DFT results

With SevenNet-0 (machine-learned potential), we obtain for neutral Vac_O (site 4 of 4) in monoclinic Ba₃TaSn₂O₉ in P2/m, monoclinic (30-site supercell, all Δμ = 0 relative to the elemental phases) a defect formation enthalpy ΔHf of 3.14 eV.
Calculations on a 2D sheet of In₂TeS with PBEsol yield a calculated widest band gap in the vicinity of the Fermi level of 0.847 eV and a calculated ε(lowest unoccupied) − ε(highest occupied) of 0.847 eV.
With r2SCAN, we obtain for tetragonal SrAgAl₆ in P4/mmm, tetragonal a density of states within about 0.4 eV of the Fermi energy of 0.253 states/eV per atom.
Calculations on a (100) slab of ZrTiAg (~9 Å thick, outermost Ag replaced by Hg) with LDA yield a density of states within about 0.2 eV of the Fermi energy of 1.133 states/eV per atom, a spin polarisation in the vicinity of the Fermi level of 9.25 % and a largest local spin magnetic moment μ_spin of 0.662 Bohr magnetons.
With r2SCAN, we obtain for the (010) face of laurionite-type BaHOCl (7.1-Å-thick slab) a CBM depth below vacuum of 0.72 eV.
Calculations on a (111) slab of Mg₃Ga (thickness ≈ 12 Å) with LDA yield a WF of 3.94 eV.
Calculations on the (010) surface of HfRuSi in Pnma (6.1 Å film) with HSEsol (remark: doubtful: it includes the strain energy of another functional's geometry) yield an E_surf of 2.95 J/m².
With HSE06, we obtain for the (100) face of tetragonal NaAlSe₂ in I4/mcm, tetragonal (15.1-Å-thick slab) an E_surf of 0.14 J/m².
With PBEsol, we obtain for the (010) surface of Na3H2I in Immm (9.4 Å film) a CBM depth below vacuum of 1.15 eV.
With r2SCAN, we obtain for orthorhombic Pb₂MgF₆ in Fmmm, orthorhombic a calculated energy band gap of 5.27 eV.
With r2SCAN, we obtain for Li substituting for Si in YSi2 in P6/mmm (2.78% Li) (remark: doubtful: the k-mesh, or the interpolation on it, may be too coarse) a doped-site bond distance d_avg, averaged over the 3 nearest neighbours of 2.388 Å.
With HSE06, we obtain for a neutral O interstitial in MgSc2GeO6 in R3 (40-atom cell, from the pure elements) (remark: doubtful: it includes the strain energy of another functional's geometry) a defect formation enthalpy ΔHf of 2.04 eV.
With PBEsol, we obtain for neutral Vac_Ti (13-fold site) in trigonal Ti₆NiBi₂ in P31m, trigonal (27-atom supercell) a density of states within about 0.4 eV of the Fermi energy of 1.115 states/eV per atom.
With r2SCAN+SOC, we obtain for the (0001) face of trigonal Pt₇Ag₂ in P3̄1m, trigonal (20.7-Å-thick slab) (remark: doubtful: it includes the strain energy of another functional's geometry) an E_surf of 1.40 J/m².
Calculations on P substituting for O in ReOCl4 in I4 (1 in 5) with TASK yield a total spin moment per cell of 4.002 Bohr magnetons and a largest local spin magnetic moment μ_spin of 0.894 Bohr magnetons.
Calculations on Pt_Rh in tetragonal Rh₂PdSb in I4/mmm, tetragonal (1 of 16 replaced) with PBEsol yield an energy of substitution of 0.05 eV.
With MS-PBEl, we obtain for CaY8 in I4/mmm a density of states within about 0.4 eV of the Fermi energy of 1.690 states/eV per atom.
Calculations on Ag_Zn in rhombohedral ZnReF₆ in R3̄, rhombohedral (1 of 4 replaced) with HSE06 (remark: doubtful: it includes the strain energy of another functional's geometry) yield an energy of substitution of 3.90 eV.
Calculations on neutral Vac_As (4-fold site) in tetragonal Ca₂AgCu₄As₃ in P4̄m2, tetragonal (30-atom supercell) with HSE06 yield a density of states within about 0.4 eV of the Fermi energy of 0.221 states/eV per atom.
With r2SCAN, we obtain for monoclinic MgCd₃S₃Se in Cm, monoclinic an orientationally averaged effective hole mass (harmonic average) of 0.423 mₑ.
Calculations on the (110) face of tetragonal Ta₂Ir₂AlSb in I4̄2d, tetragonal (4.3-Å-thick slab) with r2SCAN+D3(BJ)-ATM yield a calculated energy band gap of 0.00 eV.
With r2SCAN, we obtain for neutral Vac_Al in tetragonal Ti₂WAl in P4/mmm, tetragonal (32-site supercell, all Δμ = 0 relative to the elemental phases) a defect formation enthalpy ΔHf of 3.21 eV.
Calculations on As_Sn in rhombohedral Ca₄ZnSn₂ in R3̄m, rhombohedral (1 of 8 replaced) with r2SCAN yield a largest local spin magnetic moment μ_spin of 0.046 Bohr magnetons.
Calculations on Fe4Pd5 in I4/mmm with PBEsol yield a cell length a of 7.968 Å, a c of 3.795 Å, a crystal density of 10.41 g/cm^3, a mean nearest-neighbor separation of 2.590 Å and a shortest interatomic distance d_min of 2.527 Å.
Calculations on monoclinic Cd₃Zn₃Te₄Se₂ in Cm, monoclinic with HSE06 yield a calculated energy band gap of 1.25 eV.
With PBEsol, we obtain for the (110) surface of CdF2 in P42/mnm (7.2 Å film) a CBM depth below vacuum of 5.53 eV. Measurements on CdF2 (fluorite, Fm-3m) find an electron affinity of 4 eV (single crystal, photoemission yield).
With PBEsol, we obtain for the (110) face of cubic TaOsSb in F4̄3m, cubic (13.1-Å-thick slab) an E_surf of 2.19 J/m².
Calculations on SnPt4Se10 in P-3m1 with rVV10 yield a ΔHf of -0.34 eV per atom.
Calculations on O substituting for F (site 1 of 2) in Li2TiF6 in P42/mnm (8.33% O) with AM05 yield a total spin moment per cell of 1 Bohr magnetons and a largest local spin magnetic moment μ_spin of 0.760 Bohr magnetons.
With PBEsol, we obtain for cubic Nb₃CoC₄ in Pm3̄m, cubic a mean atomic volume of 10.5 Å³ per atom.
With LDA, we obtain for SrAuGa2Sn in Imm2 a density of states within about 0.2 eV of the Fermi energy of 0.322 states/eV per atom.
With r2SCAN, we obtain for orthorhombic CsTlTcFCl₅ in Imm2, orthorhombic an average distance between Tl and its 12 nearest neighbours of 3.526 Å.